conversion of adsorbed ScI3 and adsorbed AlCl2 into adsorbed AlCl2I and adsorbed ScI2 on Al/Sc-terminated Al3Sc(111) by r2SCAN+rVV10//rev-vdW-DF2 (remark: this method puts whole depositions too far uphill) → energy change of the surface reaction, each species adsorbed on its own 0.81 eV
H-covered, 2×2-reconstructed InP(001) surface, reaction H(g) + H* → H2(g) (abstraction by a radical) at a surface P atom, 1 H/dimer, cell area 1.39 nm² by HSE06-D3(BJ)//r2SCAN+rVV10 (remark: not checked against measurements) → energy change on going from the separated reactants to the separated products -1.16 eV, E(adsorbed products) − E(separated reactants), before desorption -1.27 eV, desorption energy of the gaseous product 0.11 eV
amorphous HfO2 with 6.7 OH/nm², reaction [C4H10O3P]* + Ru(tmm)(CO)3 → [C4H10O3P]Ru(tmm)(CO)2* + CO (Ru(tmm)(CO)3 = tricarbonyl(trimethylenemethane)ruthenium) at a full inhibitor layer of butylphosphonic acid (bound by BuPO3H2 + OH* → PC4H10O3* + H2O; 3.3 per nm²), less one molecule per cell,, supercell area of 1.19 nm² by HSE06-D3(BJ)//r2SCAN+rVV10 (remark: not checked against measurements; one patch of a glass that a learned potential made; the separated products may be too high) → ΔEr for non-interacting reactants going to non-interacting products 0.73 eV
the reaction cyclo[C(CH)CHCHCHCH]* + O* → cyclo[C(C)CHCHCHCH]* + OH* on Ir(211) by rev-vdW-DF2 (remark: not checked against measurements) → energy change of the surface reaction, each species adsorbed on its own -0.22 eV
GaN(0001), with three Cl for every four top Ga atoms, etch step *GaCl + *N + HF(g) + H2O(g) → *GaCl-F + *N-H + H2O(g) (HF splitting its H-F bond over GaCl and N, with H2O as the proton's relay), site with one N atom initially bonded to four Ga atoms (1.93, 1.94, 1.95, 1.98 Å), 1.05 nm² surface cell by r2SCAN+rVV10 (remark: not checked against measurements; other bonds change too; the polar slab has an unscreened field; the product isn't quite the equation's) → energy change of reaction, separated reactants to products after desorption 0.41 eV, energy of the adsorbed products relative to the separated reactants, before desorption -0.45 eV, product desorption energy 0.86 eV
the reaction RuO(dmpd)* → Ru(dmpd)* + O* on Ru(0001), dmpd: 2,4-dimethylpentadienyl by r2SCAN+rVV10//rev-vdW-DF2 (remark: this method puts whole depositions too far uphill) → energy change of the surface reaction, each species adsorbed on its own -0.26 eV
otherwise H-covered Si(001)-2×1, reaction GeH3* + H* → GeH2* + H2(g) (elimination from an adsorbed fragment; the group's H leaves with the other site's H) at neighbouring atoms of two dimers in one row (Ge-GeH3 and Ge-H), 2.36 nm² cell by rev-vdW-DF2//r2SCAN+rVV10 (remark: not checked against measurements) → overall reaction energy, products separated 0.71 eV, ΔE_rxn (adsorbed products, before desorption) 0.68 eV, desorption energy of the gaseous product 0.03 eV
the reaction CH3CC* → CH2CC* + H* on Ru/Si-terminated CsCl-type RuSi(110) by RPBE//rev-vdW-DF2 (remark: not checked against measurements) → energy change of the surface reaction, each species adsorbed on its own 0.55 eV
bare Mo(110), reaction Mo(cht)(CO)3 → Mo(cht)(CO)2* + CO* (Mo(cht)(CO)3 = tricarbonyl(cycloheptatriene)molybdenum) at a full inhibitor layer of 3-hexyne (bound by hexyne → C6H9* + ½ H2; 3.3 per nm²), less one molecule per cell,, 1.54 nm² cell by r2SCAN+rVV10 (remark: not checked against measurements; a spectator ligand has slipped on or left its metal) → final-state energy with products adsorbed, relative to reactants at infinite separation -3.09 eV
the reaction Co(PF2)* → Co* + PF2* on Al/Co-terminated CoAl(110) by RPBE//rev-vdW-DF2 (remark: this method puts whole depositions too far uphill; may include the slab's own magnetism; the program warned about an electronic state) → energy change of the surface reaction, each species adsorbed on its own -0.60 eV
the reaction AlH3* + CuCl* → AlH3Cl* + Cu* on Cu(111) by optB88-vdW//rev-vdW-DF2 (remark: this method puts whole depositions too far uphill) → energy change of the surface reaction, each species adsorbed on its own -0.37 eV
(101)-oriented alpha-cristobalite SiO2 with a silanol number of 4.9 OH/nm2 (all single silanols), reaction O-SiHMe2* + H → O-SiMe2* + H2 (hydrogen abstraction by a radical; following O-H* + SiH2Me2 → O-SiHMe2* + H2; the grafted Si is bonded to one O of the surface), simulation cell of area 1.63 nm² by HSE06-D3(BJ)//r2SCAN+rVV10 (remark: not checked against measurements) → final-state energy with the by-product desorbed, referenced to the isolated reactants -0.44 eV, energy of reaction with all products still adsorbed, relative to the isolated reactants -0.49 eV, desorption energy of the gas-phase product 0.05 eV
conversion of adsorbed TiF4 and adsorbed AlI2 into adsorbed AlFI2 and adsorbed TiF3 on Al-terminated Al3Ti(110) by r2SCAN+rVV10//rev-vdW-DF2 (remark: this method puts whole depositions too far uphill; may include the slab's own magnetism) → energy change of the surface reaction, each species adsorbed on its own 0.40 eV
clean tungsten (110) surface, reaction AlEt3 → AlEt2* + Et* (AlEt3 = triethylaluminium), supercell area of 1.13 nm² by rev-vdW-DF2//r2SCAN+rVV10 (remark: not checked against measurements) → final-state energy with products adsorbed, relative to reactants at infinite separation -2.83 eV
Langmuir–Hinshelwood reaction between Al(N(CH3)2)3* and IrCl(CO)3* yielding Al(N(CH3)2)3Cl* and Ir(CO)3* on the Al/Ir-terminated IrAl(110) slab by rev-vdW-DF2 (remark: this method puts whole depositions too far uphill) → energy change of the surface reaction, each species adsorbed on its own -0.47 eV
amorphous TiO2 with 4.1 OH/nm², reaction O-H* + Hf(NMe2)4 → O-Hf(NMe2)3* + HNMe2 (Hf(NMe2)4 = tetrakis(dimethylamido)hafnium) at a full inhibitor layer of pyridine (bound by pyridine + H* → C5H6N*; 1.4 per nm²), less one molecule per cell,, supercell area of 1.46 nm² by r2SCAN+rVV10 (remark: not checked against measurements; one patch of a glass that a learned potential made) → final-state energy with products adsorbed, relative to reactants at infinite separation -3.45 eV, ΔEr for non-interacting reactants going to non-interacting products -1.99 eV
non-crystalline Si3N4 with 4.3 surface NH2 and 4.3 surface NH per square nanometer, reaction Mo(CO)6 → MoC6O6(NH2)* (in which the surface's Si-N bond parts, with what it took from the surface in brackets) at a full inhibitor layer of methanesulfonic acid (bound by MeSO3H + NH2* → CH3SO3* + NH3; 3.4 per nm²), supercell area of 1.16 nm² by r2SCAN+rVV10 (remark: not checked against measurements; its edge-sharing tetrahedra may be unusually reactive; one patch of a glass that a learned potential made; the slab has a lower form) → final-state energy with products adsorbed, relative to reactants at infinite separation 0.19 eV
reaction Ni(dmap)* → Ni(CH3N(CH3)CHCH(CH3)O)* + H* on Si-terminated NiSi2(111), dmap: 1-dimethylamino-2-propoxide by rev-vdW-DF2 (remark: this method puts whole depositions too far uphill) → energy change of the surface reaction, each species adsorbed on its own 0.45 eV
splitting of surface-bound MoO2Br into surface-bound MoOBr and one oxygen adatom on the (001) face of beta-Mo2N terminated by molybdenum and nitrogen by rev-vdW-DF2 (remark: this method puts whole depositions too far uphill) → energy change of the surface reaction, each species adsorbed on its own 0.24 eV
surface reaction SiF3N(CH3)2_ads → SiF2N(CH3)2_ads + F_ads on NiSi(111), Ni/Si termination by rev-vdW-DF2 (remark: not checked against measurements) → energy change of the surface reaction, each species adsorbed on its own -1.30 eV
a-SiN:H with 20 at.% H (Si44N62H26 model), reaction Si-H + CH3OH → Si-OCH3 + H2 of one molecule with one Si-H bond, at one 1.49 Å Si–H bond selected for a low product energy, attacked Si coordinated by 1 H and 3 N, leaving H by 1 Si by rev-vdW-DF2 on r2SCAN+rVV10 geometries (remark: the same calculation in r2SCAN+rVV10 missed its lab check on reaction energies; the glass is a bond-switching model) → energy of reaction (referenced to the free gas and pristine glass, with the byproduct desorbed to the gas phase, negative when favorable) -1.49 eV
elementary step CH3N(CH3)CH2C(CH3)O* → CH3N(CH3)CH2C(CH2)O* + H* on the Ni-terminated (100) surface of δ-Ni2Si (axes b < a < c) by r2SCAN+rVV10//rev-vdW-DF2 (remark: not checked against measurements) → energy change of the surface reaction, each species adsorbed on its own -0.18 eV
CNH2(ads) → CNH(ads) + H(ads) on Si-terminated tetragonal MoSi2(112) by RPBE//rev-vdW-DF2 (remark: not checked against measurements) → energy change of the surface reaction, each species adsorbed on its own 0.02 eV
surface reaction H2O_ad → OH_ad + H_ad on Al-terminated RuAl(100) in the presence of 20.5 coadsorbed O per nm², A = 1.07 nm² by optB88-vdW//rev-vdW-DF2 (remark: not checked against measurements; the surface itself rearranges; an adsorbed state may be short-lived; the layer rearranges into a higher form than its reference, and a lower one may exist; the layer has a lower arrangement that the search missed; may include a further rebuilding of the surface) → energy change of the surface reaction, each species adsorbed on its own -2.07 eV